DFT results

We ran HSE06 on ZnCd₃SeTe₃ in R3m, #160 and found that its calculated energy band gap is 1.27 eV.
When CdGe₂O₅ in C2/c, #15 is calculated with HSE06, the calculated energy band gap is 3.58 eV.
We ran HSE06 on Sn₂AgAu₂ in P3̄m1, #164 and found that its calculated energy band gap is 0.00 eV.
When Cs2TeCl2Br4 in I4/mmm (on the lattice of Rb2TeCl2Br4) is calculated with rMGGAC, the calculated energy band gap is 2.45 eV.